MoSi2 (molybdenum disilicide) in #139, C11b structure, (001)[100] shear, all other stress components relaxed | r²SCAN | lowest Christoffel eigenvalue ρv² over all propagation directions at 21% shear strain: 79.1 GPa
CoSi2 (cobalt disilicide) in #225, fluorite-type structure, in uniaxial strain normal to (100), lateral lattice held | r²SCAN (remark: run without spin, though a magnetic state lies lower at the highest stress; past the first instability in r2SCAN) | smallest Christoffel matrix eigenvalue ρv² over all directions at 27% tensile strain: 34.0 GPa | smallest Christoffel matrix eigenvalue ρv² over all directions at 30% tensile strain: 39.4 GPa | smallest Christoffel matrix eigenvalue ρv² over all directions at 33% tensile strain: 36.9 GPa | smallest Christoffel matrix eigenvalue ρv² over all directions at 39% tensile strain: 21.2 GPa
Mo (molybdenum) in #229, under equibiaxial tensile strain in the (100) plane, relaxed along the normal | r²SCAN | effective elastic constant of the slowest sound wave at a biaxial strain of 8%: 6.9 GPa
Nb (niobium metal) in #229, stretched along [100], otherwise unconstrained | r²SCAN | smallest Christoffel matrix eigenvalue ρv² over all directions at 5% tensile strain: -0.9 GPa
Rh (rhodium metal) in #225, under equibiaxial tensile strain in the (111) plane, relaxed along the normal | r²SCAN (remark: run without spin, though a magnetic state lies lower at the highest stress; past the first instability in r2SCAN) | effective elastic constant of the slowest sound wave at a biaxial strain of 10%: 23.8 GPa | effective elastic constant of the slowest sound wave at a biaxial strain of 12%: 6.1 GPa
WSi2 (tungsten disilicide) in #139, C11b structure, (110)[1-11] shear, all other stress components relaxed | r²SCAN | lowest Christoffel eigenvalue ρv² over all propagation directions at 21% shear strain: 37.3 GPa
Ge (germanium) in #227, (001)[110] shear loading, all other σ_ij = 0 | r²SCAN | lowest Christoffel eigenvalue ρv² over all propagation directions at 24.5% shear strain: 8.2 GPa
Ta (tantalum metal) in #229, (112)[-1-11] shear with a fixed superimposed hydrostatic pressure of 4 GPa, other stresses relaxed to their hydrostatic values, stress and strain in excess of the hydrostatic preload | r²SCAN | lowest Christoffel eigenvalue ρv² over all propagation directions at 10.5% shear strain: 30.1 GPa | lowest Christoffel eigenvalue ρv² over all propagation directions at 14% shear strain: 17.7 GPa
C in Fd-3m, under a constant hydrostatic pressure of 4 GPa, in tension along [111], other stresses relaxed, stress and strain counted from the hydrostatic state | r²SCAN | smallest Christoffel matrix eigenvalue ρv² over all directions at 12.5% tensile strain: 81.1 GPa
TaN (tantalum mononitride) in #187, WC structure, sheared on the (10-10) plane in the [-12-10] direction, all other stresses zero | r²SCAN | lowest Christoffel eigenvalue ρv² over all propagation directions at 24.5% shear strain: 43.8 GPa
RuAl in Pm-3m, under a constant hydrostatic tension of 2 GPa, in shear on (110) along [001], other stresses relaxed, stress and strain counted from the hydrostatic state | r²SCAN (remark: run without spin, though a magnetic state lies lower at the highest stress; past the first instability in r2SCAN) | lowest Christoffel eigenvalue ρv² over all propagation directions at 21% shear strain: 13.7 GPa
BAs in F-43m, in tension along [110], other stresses relaxed | r²SCAN | smallest Christoffel matrix eigenvalue ρv² over all directions at 20% tensile strain: 23.3 GPa
InP (indium(III) phosphide) in #216, (111)[11-2] shear loading, all other σ_ij = 0 | r²SCAN | lowest Christoffel eigenvalue ρv² over all propagation directions at 31.5% shear strain: 5.6 GPa
NiAl (nickel monoaluminide) in #221, constant hydrostatic P = −2 GPa, tension ∥ [111], other σ_ij relaxed, σ and ε referenced to the state under P alone | r²SCAN (remark: past the first instability in r2SCAN) | smallest Christoffel matrix eigenvalue ρv² over all directions at 12.5% tensile strain: 16.3 GPa | smallest Christoffel matrix eigenvalue ρv² over all directions at 15% tensile strain: 12.5 GPa | smallest Christoffel matrix eigenvalue ρv² over all directions at 17.5% tensile strain: 9.0 GPa
SiO2 (silicon dioxide) in #152, α-quartz type, relaxed shear deformation along [-12-10] on (10-11) | r²SCAN (remark: the indices depend on the axes' setting, which may be turned 180° about c from the usual one) | lowest Christoffel eigenvalue ρv² over all propagation directions at 33.2% shear strain: 12.2 GPa
Si in Fd-3m, under a constant hydrostatic tension of 2 GPa, in tension along [111], other stresses relaxed, stress and strain counted from the hydrostatic state | r²SCAN | smallest Christoffel matrix eigenvalue ρv² over all directions at 15% tensile strain: 32.9 GPa
Ru in P63/mmc, under a constant hydrostatic pressure of 4 GPa, in shear on (0001) along [1-100], other stresses relaxed, stress and strain counted from the hydrostatic state | r²SCAN | lowest Christoffel eigenvalue ρv² over all propagation directions at 12.2% shear strain: 28.6 GPa
CaF2 (calcium fluoride) in #225, fluorite phase, (001)[100] shear deformation with the remaining strain components free to relax | r²SCAN | lowest Christoffel eigenvalue ρv² over all propagation directions at 21% shear strain: 12.2 GPa
Co (cobalt) in #194, compression ∥ [0001], all other σ_ij = 0 | GGA-PBEsol | stiffness of the softest long-wavelength acoustic mode at 14% compressive strain: 21.0 GPa
W in Im-3m, in shear on (110) along [1-11], other stresses relaxed | r²SCAN | lowest Christoffel eigenvalue ρv² over all propagation directions at 17.5% shear strain: 0.1 GPa
Ir in Fm-3m, under a constant hydrostatic pressure of 8 GPa, in shear on (111) along [11-2], other stresses relaxed, stress and strain counted from the hydrostatic state | r²SCAN (remark: past the first instability in r2SCAN) | lowest Christoffel eigenvalue ρv² over all propagation directions at 12.2% shear strain: 64.7 GPa
Pt (platinum) in #225, (111)[11-2] shear loading, all other σ_ij = 0 | r²SCAN (remark: a lower, probably false magnetic state was set aside; run without spin, though a magnetic state lies lower at the highest stress) | lowest Christoffel eigenvalue ρv² over all propagation directions at 4.4% shear strain: 5.5 GPa
Au (gold) in #225, (110)[1-10] shear loading, all other σ_ij = 0 | r²SCAN | lowest Christoffel eigenvalue ρv² over all propagation directions at 12.2% shear strain: 0.4 GPa
CeO2 (cerium dioxide) in #225, fluorite structure, uniaxial tension along [110], all other stress components relaxed | r²SCAN | smallest Christoffel matrix eigenvalue ρv² over all directions at 10% tensile strain: 31.4 GPa | smallest Christoffel matrix eigenvalue ρv² over all directions at 12.5% tensile strain: 23.6 GPa